vanadium disilicide in P6_222, hexagonal, bromine trapped by the vanadium vacancy, Br coordinated by 4 V and 8 Si, one Si displaced from its site onto the V sublattice, vacancy formation energy included, Br referenced to Br2 gas and removed V to elemental V
functional: PBEsol on rescaled r2SCAN geometries
remark: not checked against measurements
heat of solution without zero-point correction: 6.52 eV
impurity solution energy after r2SCAN zero-point correction: 6.55 eV

amorphous In2O3, In atom (bonded to 6 O; 3.95 Å from the defect) at an O vacancy holding one H (charge +1; as H on metal; the missing O was bonded to 4 In; nearest metals In at 2.1 Å, In at 2.1 Å, In at 2.4 Å, In at 2.5 Å and In at 3.5 Å)
functional: LAK on r2SCAN geometries
remark: such values missed their lab check, which had only other elements; a learned potential made the glass
C_Q(¹¹⁵In): -95 MHz

CO2/D0_23-ZrAl3(110) (Al-terminated)
functional: detailed balance with unit sticking on optB88-vdW//rev-vdW-DF2
remark: the same calculation in rev-vdW-DF2 missed its lab check on binding energies
log10 of the rate constant for desorption in s⁻¹ at 200 °C: 5.1
log10 of the rate constant for desorption in s⁻¹ at 300 °C: 7.0
log10 of the rate constant for desorption in s⁻¹ at 400 °C: 8.4

polar orthorhombic (Pca21) ZrO2 with La on 6.25% of the cation sites, Sc on 6.25% of the cation sites and compensating vacancies on 3.12% of the O sites, stress-free, one quasi-random Zr28La2Sc2O62 cell, uniform polarization reversal with oxygen crossing the cation planes, through Pbcm
functional: HSE06 on r2SCAN+rVV10 geometries
remark: a more distorted form of the stress-free polar phase is lower
computed energy gap (at the transition state): 4.80 eV

α-alumina, complex formed by a Zr atom occupying an Al lattice site and a N atom occupying an O lattice site, charge -1, spin 1/2, about C1 symmetry, nucleus: O with 3 Al at 1.80 to 1.95 Å and 1 Zr at 2.09 Å, 2.09 Å from the atom with the most spin
functional: HSE
Fermi contact hyperfine coupling a_iso of ¹⁷O: -0.72 MHz
¹⁷O anisotropic hfi parameter (A∥ − a)/2: -6.48 MHz
¹⁷O nuclear quadrupole coupling e²Qq/h: 2.27 MHz
η: 0.52
net unpaired spin inside the atomic Voronoi polyhedron: 0.070 electrons
p-orbital spin population in the atom's PAW sphere: 0.017 electrons

Mg atom inserted into amorphous Ru37Ta37N26, starting positions at the largest voids, after relaxation, mean over sites
functional: RPBE on r2SCAN geometries
remark: not checked against measurements; a learned potential made the glass
E_sol (ref. bulk Mg): 0.63 eV

F⁻-mediated splitting of SnF3-OSn(OH)3 (SnO2 model cluster) at its Sn–O bond under aqueous conditions, 3 additional explicit H₂O, etchant at 1 mol L⁻¹, path starting with binding of the new group at the metal center
functional: ωB97M-V/SMD//B3LYP-D4
remark: this method missed its lab check; includes the metal's uptake of water; the metal may hold too few waters; forms with a further bridge, which can be much lower, were left out
electronic energy of the pre-reaction complex with respect to the separated reactants: -249.9 kJ mol⁻¹
TS1 electronic energy relative to infinitely separated reactants (Sn-F bond forming, H transferring): -204.7 kJ mol⁻¹
ΔE_el of the intermediate vs. separated reactants (scissile bond intact, new non-aqua ligand on the metal): -299.4 kJ mol⁻¹
product complex (PC) electronic energy relative to infinitely separated reactants: -262.4 kJ mol⁻¹

layered hexagonal (held flat) GaN with Ca on 25% of the cation sites and Ge on 25% of the cation sites, stress-free, one quasi-random Ga24Ca12Ge12N48 cell
functional: GGA-PBEsol
remark: not checked against measurements
ΔE vs. wurtzite (B4): 307.3 meV per formula unit

O vacancy with added H and OH near the interface of SiO2 on Si(001) (model 2), Si side of interface 1, d = 0.8 Å
functional: HSE
remark: one site in one model; its rebonding leaves an atom further out short of a bond; this method missed its lab check
A_iso(29Si) of the atom with the highest spin population, q = -1: -351.0 MHz

SiO2(101) (α-cristobalite, 4.9 single silanols/nm²), reaction O-B(OEt)2* + H2O → O-B(OH)(OEt)* + EtOH (co-reactant's ligand exchange; following O-H* + B(OEt)3 → O-B(OEt)2* + EtOH; the grafted B is bonded to one O of the surface), 1.63 nm² supercell
functional: transition-state theory on rev-vdW-DF2//r2SCAN+rVV10
remark: r2SCAN+rVV10 missed its lab check on barriers; the products lie above the transition state
lg(k/s⁻¹) for passage over the barrier from the adsorbed state at 300 °C: 6.9
lg(k/s⁻¹) for passage over the barrier from the adsorbed state at 400 °C: 7.6

monoclinic hafnium oxide in P2_1/c, monoclinic, complex formed by a Sr atom occupying a Hf lattice site and a F atom occupying an O lattice site, charge -1, on the O site with 3 Hf at 2.04 to 2.14 Å, atom: Hf with 6 O at 2.04 to 2.22 Å and 1 F at 2.07 Å, 2.1 Å from the defect
functional: PBEsol ΔSCF on r2SCAN geometries
remark: such values missed their lab check, which had only other elements; the frozen core may make Hf's shifts 10 to 20% too large
Hf 4f binding energy shift with respect to the pristine bulk: 0.10 eV

tantalum carbide in Fm-3m, cubic, Be diffusing by the vacancy mechanism, substituting for Ta, as a complex with a vacant Ta site
functional: PBEsol on r2SCAN geometries
remark: the same calculation in r2SCAN missed its lab check; the lowest pair isn't fully relaxed
activation energy of diffusion at a fixed vacancy concentration: 4.40 eV

Pt in place of one Ti atom 4.2 Å below the TiN(100) surface
functional: BEEF-vdW on rescaled rev-vdW-DF2 geometries
remark: the same calculation in rev-vdW-DF2 missed its lab check on pure metals
E_sub (Pt replacing Ti, solid Pt and Ti as references): 7.27 eV

a-GaZnO (Ga:Zn = 2:1), Ga atom (bonded to 4 O; 3.11 Å from the defect) at interstitial H (charge -1; as H on metal; nearest metals Ga at 1.5 Å, Ga at 2.5 Å, Ga at 2.8 Å, Ga at 3.0 Å and Ga at 3.1 Å)
functional: r²SCAN
remark: such values missed their lab check; a learned potential made the glass; usually not the lowest form at this charge
⁷¹Ga quadrupole coupling constant (C_Q): -14.1 MHz
quadrupole asymmetry parameter η: 0.47

reactant-side complex (gas-phase silylation, Ta(CH3)3Cl2 + Si2H6 → Ta(SiH3)(CH3)2Cl2 + SiH3CH3), in the singlet electronic state
functional: PBE0-D3(BJ)//ωB97X-D3(BJ)
remark: not checked against measurements
ΔH_298 with respect to the isolated reactants: -9.3 kJ mol⁻¹

NbI5 adsorbed on Si-terminated NbSi2(10-12) precovered with 9.8 H per nm², 1.53 nm² cell
functional: r2SCAN+rVV10//rev-vdW-DF2
remark: the same calculation in rev-vdW-DF2 missed its lab check on clean surfaces; the surface itself rearranges; the layer rearranges into a higher form than its reference, and a lower one may exist; an adsorbed state may be short-lived; it may split as it lands
shift in adsorption energy vs. the clean surface (positive if weaker): 1.44 eV

silicon (111) with a full monolayer of OH, one on each top-layer atom, etch step (*Si)3Si(OH) + HBr(g) → (*Si)3SiBr + H2O(g) (HBr replacing OH), 1.15 nm² surface cell
functional: HSE06-D3(BJ)//r2SCAN+rVV10
remark: not checked against measurements; a proton is already shared or passed in the adsorbed state
initial-state adsorption energy E_ad (negative for binding): -0.66 eV

amorphous In-Ga oxide (In:Ga = 3:1), Ga atom (bonded to 4 O; to 5 O without the defect; 2.68 Å from the defect) at interstitial H (charge +1; as a hydroxyl; nearest metals Ga at 2.5 Å, In at 2.5 Å, Ga at 2.7 Å, In at 2.7 Å and Ga at 3.0 Å)
functional: HSE06 on r2SCAN geometries
remark: such values missed their lab check; a learned potential made the glass; includes a lasting rearrangement of the glass
⁷¹Ga quadrupole coupling constant (C_Q): 20.1 MHz

the reaction Si2Cl6* → 2 SiCl3* on Si-terminated PtSi(011) (axes b < a < c) precovered with 3.8 PF3 per nm², 1.58 nm² cell
functional: harmonic transition-state theory on RPBE//rev-vdW-DF2
remark: the layer has a lower arrangement that the search missed; the surface itself rearranges; only an estimate, as no saddle converged; may be too fast, as any rise to the separated fragments isn't counted; the reactant is unbound in this method, so this means little
base-10 logarithm of the forward reaction rate constant in s⁻¹ at 200 °C: -20.2
base-10 logarithm of the forward reaction rate constant in s⁻¹ at 300 °C: -14.7
base-10 logarithm of the forward reaction rate constant in s⁻¹ at 400 °C: -10.8

Ti at the coincidence interface of Cu(111) with W(110), substituting on the most open Cu site, one solute atom per 1.11 nm², matched at 10:8 surface cells, rotated by 5.3°, W strained by -0.3% and -2.3%
functional: r²SCAN
remark: not checked against measurements; an idealized interface, with no sites tried inside the W
segregation energy ΔE_seg from a bulk Cu substitutional site (negative if bound): -0.55 eV

magnesium oxide, complex formed by a N atom occupying an O lattice site and a N atom occupying an O lattice site, ground-state configuration in each charge state
functional: DD-r2SCAN
remark: the supercell may bias an open shell's anisotropy; not checked against measurements
lowest principal elastic dipole moment at charge +3 and E_F = E_v (positive sign: defect expands the lattice): 21.4 eV
intermediate principal value of the elastic dipole tensor (positive = expansive) for charge state +3, Fermi level at the VBM: 22.1 eV
elastic dipole tensor, max. principal value (q = +3, E_F at VBM, > 0 for expansion): 28.8 eV

H2* + Cl* → HCl* + H* step on Al/Co-terminated CoAl(110) bearing a Cl precoverage of 7.7 atoms per nm², surface cell area 0.91 nm²
functional: harmonic transition-state theory on r2SCAN+rVV10//rev-vdW-DF2
remark: the same calculation in rev-vdW-DF2 missed its lab check on clean surfaces' barriers; the energy of spin polarization is rev-vdW-DF2's; DFT didn't follow the whole path; the slab's lower magnetic state isn't used
log10 of the reverse rate constant in s⁻¹ at 300 °C, per site at unit coverages: 6.2

zincblende Si0.5Ge0.5, complex formed by O at an interstitial site and H at an interstitial site, ordered alloy, total magnetic moment 1 μB for q = 0 and 0 μB for q = -1
functional: HISS
remark: one charge is never the lowest (negative U); such values missed their lab check
relaxation energy in charge state 0, from the equilibrium geometry of charge state -1: 0.47 eV
S_HR in charge state 0, from the geometry of charge state -1: 27
effective vibrational quantum ħΩ at charge 0 along the generalized coordinate Q between charge states 0 and -1: 17 meV
relaxation energy in charge state -1, from the equilibrium geometry of charge state 0: 0.52 eV
S_HR in charge state -1, from the geometry of charge state 0: 22
effective vibrational quantum ħΩ at charge -1 along the generalized coordinate Q between charge states 0 and -1: 24 meV

tungsten disilicide in I4/mmm, tetragonal, substitutional W on the Si sublattice paired with a single Si vacancy
functional: RPBE
remark: the same calculation in r2SCAN missed its lab check on diffusion in compounds; uses lower magnetic states in which it wasn't relaxed
activation energy for migration within the ab plane: 1.12 eV